Q: What does DFT-PBEsol give for HgLiNaTe2 [P-4m2, tetragonal]?
A: The E_form is -0.51 eV atom⁻¹.

Task: estimate the DFT-PBEsol result for In [Im-3m] (remark: doubtful: the k-mesh, or the interpolation on it, may be too coarse).
Answer: electronic DOS in a window of about ±0.2 eV centered on the Fermi energy 0.474 states/eV per atom and average electron speed at the Fermi level 14.33 10⁵ m/s

Q: What does PET-OMAD-S (machine-learned potential) give for SnGe [Imm2] (+1% biaxial strain in the (001) plane)?
A: The V/N is 28.7 A^3/atom.

Q: What does PBEsol+D3(BJ) give for In2GaAlO6 [P-6m2] (-1.6% uniaxial strain along [0001])?
A: The calculated Eg^dir is 1.837 eV.

Task: estimate the DFT-PBEsol result for MnFe [Pm-3m, cubic].
Answer: V/N 10.7 A^3/atom

Task: estimate the DFT-PBE result for Al2CuPt [P-3m1, trigonal].
Answer: V/N 16.5 A^3/atom

Task: estimate the SevenNet-0 (machine-learned potential) result for NbTi3HfN5 [R3m, rhombohedral] (ε_biax = -0.5% in the (0001) plane).
Answer: elastic strain energy 0.452 meV per atom and mean in-plane normal stress in the tension-positive convention -1.389 GPa

Q: What does WC give for Ba3CoTa2O9 [P-3m1] (remark: doubtful: it includes the strain energy of another functional's geometry)?
A: The E_form is -2.96 eV atom⁻¹.

Q: What does optB86b-vdW give for W2IrAg [Pmm2] (at 6 GPa)?
A: The electronic DOS in a window of about ±0.2 eV centered on the Fermi energy is 0.644 states/eV per atom and the average electron speed at the Fermi level is 4.016 10⁵ m/s.

Q: What does MS2 give for Al2Ca [I4/mmm, tetragonal]?
A: The E_form is -0.12 eV atom⁻¹.
Experiment gives Al2Ca (Fd-3m) a formation enthalpy of -100 kJ/mol.

Task: estimate the DFT-PBEsol result for AgLiSb2O6 [R32, rhombohedral].
Answer: V/N 11.4 A^3/atom

Q: What does DFT-r2SCAN give for NiPdSi [F-43m, cubic]?
A: The V/N is 14.2 A^3/atom.

Task: estimate the DFT-PBEsol result for PtFeB2 [I-4m2, tetragonal].
Answer: net magnetic moment μ 0.19 μB per atom

Q: What does DFT-PBE give for NbTaC2 [P4/mmm, tetragonal]?
A: The E_form is -0.65 eV atom⁻¹.

Task: estimate the PBE+U result for Zn3MnK4F12 [R-3m, rhombohedral].
Answer: lattice constant a 5.969 angstrom and cell parameter along the c axis 30.00 angstrom

Q: What does RPBE give for BiAgNa2Sb2 [P-4m2, tetragonal] (remark: doubtful)?
A: The electronic DOS in a window of about ±0.2 eV centered on the Fermi energy is 0.077 states/eV per atom.